Calculated properties

With rVV10, we obtain for Hf2GeS4Se2 (Cm) (on the lattice of Hf2ZrS4Se2) (remark: without LO-TO splitting) a highest-frequency Γ mode without LO–TO splitting of 337 1/cm. With MS-B86bl, we obtain for γ′-NNi4 (under biaxial strain of +1.2% in the (001) plane) a strain-induced change in total energy of 3.598 meV per atom and a direction-averaged in-plane stress σ_ip (positive for tension) of 4.703 GPa. Calculations on PdSb2 (Pnnm) with DFT (PBEsol) yield a mean density of states in a window of roughly ±0.2 eV centred on E_F of 0.420 states/eV per atom, a Hill-averaged shear modulus G_H of 30.84 GPa, a polycrystalline Young's modulus (Hill) of 83.70 GPa, a ħω_p (directional average) of 4.628 eV, a direction-averaged ρλ of 15.79 10⁻¹⁶ Ω m² and a Poisson's ratio ν_H in the Hill approximation of 0.357. Calculations on CdI2-type Se2Sn (under uniaxial strain of +1% in the [0001] direction) with AK13 yield a theoretical E_g^dir of 1.822 eV. Experiment gives unstrained Se2Sn (CdI2 type, P-3m1) a smallest direct gap of 1.62 eV (single crystal, 300 K, forbidden direct transitions, optical absorption edge). Calculations on rhombohedral BrSbSr2 (R-3m, #166) with AFQMC yield an atomization energy per atom of 3.565 eV atom⁻¹. With DFT-LDA, we obtain for cubic Ga2O7Si2 (Fd-3m, #227) a V/N of 8.5 A^3/atom. Calculations on cubic CaInLiY (F-43m, #216) with MS2 yield a theoretical energy gap of 0.00 eV. Calculations on Cs2TeBr3Cl3 (Cm) with PBEsol+D3(BJ) yield a theoretical E_g^dir of 2.196 eV. Calculations on orthorhombic CrRh (Pmma, #51) (at 6 gigapascals) with r2SCAN meta-GGA yield a V/N of 12.3 A^3/atom. With PET-OMAD-S (machine-learned potential), we obtain for tetragonal Al2GeMgN4 (I-42m, #121) a c44 of 144.2 GPa, a Poisson's ratio ν_H in the Hill approximation of 0.272, a longitudinal sound velocity v_l (polycrystalline) of 8.824 km/s, a polycrystalline transverse sound velocity of 4.939 km/s and a Debye temperature from elastic constants of 733.6 K. Calculations on monoclinic GeMgO3 (P2_1/m, #11) (under biaxial strain of +2.4% in the (001) plane) with rVV10 yield a strain-induced change in total energy of 10.15 meV per atom and a direction-averaged in-plane stress σ_ip (positive for tension) of 5.388 GPa. With DFT (PBEsol), we obtain for Sc3Zr (P4/mmm) a c13 of 51.40 GPa, a c33 of 88.20 GPa, a c44 of 44.43 GPa, a Poisson's ratio ν_H in the Hill approximation of 0.291, a longitudinal sound velocity v_l (polycrystalline) of 5.073 km/s and a polycrystalline transverse sound velocity of 2.756 km/s. Calculations on orthorhombic ClLiO2 (Cmcm, #63) with DD-r2SCANH yield a theoretical E_g^dir of 7.641 eV. With HSE06 hybrid DFT, we obtain for cubic AuPdSnZr (F-43m, #216) (same cell size and shape as ZrPdCuSn) a frequency of the lowest Γ-point optical mode (negative values denote imaginary frequencies) of 107.0 1/cm. With DFT-LDA, we obtain for InAl5N6 (P3m1) (remark: doubtful: it includes the strain energy of another functional's geometry) an E_form of -1.45 eV atom⁻¹. Calculations on rhombohedral CaClNSr (R-3m, #166) with revTPSS yield a theoretical E_g^dir of 2.059 eV. Calculations on tetragonal Au3Rh2 (I4/mmm, #139) with DFT-LDA yield a mean density of states in a window of roughly ±0.2 eV centred on E_F of 1.508 states/eV per atom, a degree of spin polarisation around E_F of -5.26 % and a largest local spin magnetic moment μ_spin of 0.191 Bohr magnetons. With r2SCAN0, we obtain for SiSn (Pmma) (at 4 GPa) a V/N of 25.2 A^3/atom. Calculations on tetragonal Cd4MgTe5 (I-4m2, #119) with DFT-LDA yield a hole effective mass (harmonic mean over directions) of 0.184 m₀. Calculations on tetragonal AgInS4Zn2 (I-42m, #121) with PBEsol+D3(BJ) (remark: without LO-TO splitting) yield a highest-frequency Γ mode without LO–TO splitting of 347 1/cm. Calculations on Mg3Sc3Au2 (P-62m) (on the lattice of Mg3Sc3Rh2) with DFT (PBEsol) yield a mean density of states in a window of roughly ±0.2 eV centred on E_F of 0.780 states/eV per atom. Calculations on monoclinic Li2MgSe4Sn (P2/m, #10) with HLE16 yield a m_e* of 0.50 m₀. With r2SCAN meta-GGA, we obtain for orthorhombic CMgScSnTi (Pmmm, #47) (under uniaxial strain of +0.75% in the [010] direction) a maximum distance from Ti to its first-shell neighbors of 2.136 Å and a mean transverse normal strain of -0.119 %. With HSE03, we obtain for orthorhombic Au4HfSi (Cmmm, #65) a V/N of 17.8 A^3/atom.